crystal & space group & case & functional & remark & result & lab value \\
\hline
tungsten & - & spin-restricted & r2SCAN & - & E_f 0.00 eV/atom & - \\
Nb3SiN & No. 63 & - & r2SCAN & - & calculated E_g 0.00 eV & - \\
InAlBi2 & P-4m2 & - & r²SCAN+rVV10 & - & shear modulus 21 GPa; Young's modulus 53 GPa & - \\
KZnScTe3 & No. 63 & - & r²SCAN+rVV10 & - & E_f -1.16 eV/atom & - \\
huntite-type HoFe3(BO3)4 & No. 155 & - & r²SCAN+U & - & shear modulus 62 GPa; Young's modulus 167 GPa & - \\
AgIn12V3O28 & No. 1 & - & HSE06 & - & calculated E_g 2.01 eV & - \\
V3Cr3C & No. 227 & (311)-oriented surface, spin-restricted & r2SCAN & - & surface energy γ 3.45 J/m^2 & - \\
Li2Mg2Ag5 & No. 2 & - & r2SCAN & - & V/N 17.2 A^3/atom & - \\
CsLi2Cl3 & No. 60 & - & r2SCAN & - & density 2.69 g/cm^3; energy above the convex hull of competing phases -4 meV per atom; cohesive energy (E_coh) 3.43 eV/atom & - \\
BaSrZrNbO6 & F-43m & (210) surface & r²SCAN+rVV10 & - & surface energy γ 1.60 J/m^2 & - \\
Pd4GaSi & No. 62 & - & r2SCAN & - & density 9.94 g/cm^3; energy above the convex hull of competing phases -4 meV per atom; cohesive energy (E_coh) 4.65 eV/atom; Fermi-level density of states 0.31 per eV per atom & - \\
molybdenum triboride & No. 166 & dilute Sb solute & r2SCAN & - & dissolution energy of antimony 5.58 eV; ΔH_sol(Sb) at saturation 5.58 eV; Sb-induced volume change per dopant atom 6.7 Å³ & - \\
CaTi2SnO6 & Amm2 & - & PBEsol & - & density 4.63 g/cm^3; energy above the convex hull of competing phases 25 meV per atom & - \\
Mg3Hg2S5 & No. 119 & - & r²SCAN+rVV10 & - & calculated E_g 1.36 eV & - \\
R-niobium(V) oxide & - & - & r2SCAN & - & E_f -2.88 eV/atom & Nb2O5 (phase not stated): formation enthalpy -455.2 kcal/mol, or -2.82 eV/atom (298 K, combustion calorimetry) \\
δ′-strontium metasilicate & - & element: Si & r²SCAN-L & - & volume dependence of the mean ²⁹Si shielding 0.07 ppm per %; maximum span Ω of the ²⁹Si magnetic shielding tensor 121 ppm & - \\
YCoGe & P4/nmm & no spin & r2SCAN & - & V/N 18.0 A^3/atom & - \\
ZrTaC2 & No. 166 & (10-14)-oriented surface, slab: large & RPBE & - & DFT (RPBE) adsorption energy for H* 0.07 eV; RPBE E_ad(OH) -0.362 eV; E_ads(H) − E_ads(OH) (RPBE) 0.43 eV & - \\
tetragonal lithium indium oxide & - & - & r2SCAN & - & E_f -1.96 eV/atom & - \\
La3Pd4Sb4 & No. 71 & (103)-oriented surface & r2SCAN & - & surface energy γ 0.85 J/m^2 & - \\
YIn8Ga16Al7O48 & No. 5 & - & r²SCANh & - & V/N 11.1 A^3/atom & - \\
Na3Pd & No. 225 & (100)-oriented surface & r2SCAN & perhaps lowered by a distortion & surface energy γ 0.30 J/m^2 & - \\
Ni8GeSi7 & No. 2 & - & RPBE & - & DFT (RPBE) adsorption energy for H* -0.38 eV & - \\
Pd16S7 & No. 217 & (111)-oriented surface & r2SCAN & - & meta-GGA (r2SCAN) adsorption energy for *H -0.39 eV; DFT-r2SCAN CO adsorption energy -1.609 eV; r2SCAN adsorption energy of H relative to that of CO 1.22 eV & - \\
thiospinel magnesium thiochromite & - & - & r²SCAN+rVV10 & - & E_f -1.25 eV/atom & - \\
Sc3MgPt2 & No. 26 & - & r2SCAN & - & bulk modulus B 92 GPa & - \\
BaNd2ZnO5 & I4/mcm & - & a learned potential, on slabs that it relaxed and DFT didn't & - & ⟨γ⟩_Wulff (MLIP-relaxed slabs, not DFT-relaxed) 1.25 J/m^2; area fraction of the dominant facet family in the Wulff shape (MLIP-relaxed slabs, no DFT relaxation) 25 %; Wulff shape flatness (MLIP-relaxed slabs, no DFT relaxation) 1.03; Wulff shape elongation (MLIP-relaxed slabs, no DFT relaxation) 1; ECS sphericity from MLFF-relaxed slabs without DFT relaxation 0.96 & - \\
K2HfO3 & No. 193 & - & r2SCAN & - & density 5.58 g/cm^3; energy above the convex hull of competing phases -25 meV per atom; cohesive energy (E_coh) 5.49 eV/atom & - \\
InAsS4 & No. 82 & O in an interstitial position (O_i) & the study of a defect (r²SCAN, against HSE06's band edges) & - & defect formation enthalpy at mid-gap E_F under the growth conditions most favourable to the defect 1.31 eV; energy to form the interstitial from its elemental reservoir at a mid-gap Fermi level -0.64 eV & - \\
BiGaTe & No. 62 & (001)-oriented surface & HSE06, as a correction to r²SCAN+rVV10 & - & HSE06 ionisation potential (IP) 5.09 eV; HSE06 electron affinity of the most stable surface 4.06 eV & - \\
Y6WO12 & R-3 & - & HSE06 & - & calculated direct band gap 4.60 eV & - \\
Sb6O8Se & No. 148 & - & HSE06 & - & calculated E_g 2.75 eV & - \\